Formula	Symmetry	Case	Method	Remark	Result	experimental value
trigonal Sn4Ge11Si	P3m1	substitutional Pb impurity at the Sn site (site 3 of 4), 1/12 substitution	r2SCAN	-	density of electronic states g(E) within roughly 0.4 eV on either side of the Fermi level 0.131 states/eV per atom	-
tetragonal zinc orthotitanate	-	-	PBEsol+U	-	calculated widest band gap in the vicinity of the Fermi level 2.642 eV; calculated ε(lowest unoccupied) − ε(highest occupied) 2.642 eV	Zn2TiO4 (cubic inverse spinel, Fd-3m): optical gap = 3.56 eV (direct Tauc plot, phase assigned within multiphase powder, diffuse reflectance Tauc plot)
trigonal Cd3HgZn2S6	P3m1	substitutional Te impurity at the S site (site 5 of 6), 1/18 substitution	WC	doubtful: it includes the strain energy of another functional's geometry	substitution energy E_sub 0.72 eV	-
Si5C3	I-42m	-	PET-OMAD-S+D3(BJ) (machine-learned potential)	-	bulk elastic modulus 171 GPa	-
orthorhombic Ga2Al3As4Sb	Imm2	-	PBEsol	without LO-TO splitting	top zone-centre optical mode 371 cm⁻¹	-
fluorite-type PtSn2	Fm-3m	substitutional In impurity at the Pt site, 1/8 substitution	PBEsol	doubtful	substitution energy E_sub 2.41 eV	-
trigonal Hf2PdNi3Al2	P3m1	neutral native Pd interstitial, supercell of 32 atoms	r2SCAN	-	largest displacement of a host atom 0.355 Å	-
monoclinic Fe4As4SbP3	Cm	-	r2SCAN	-	calculated energy gap 0.39 eV	-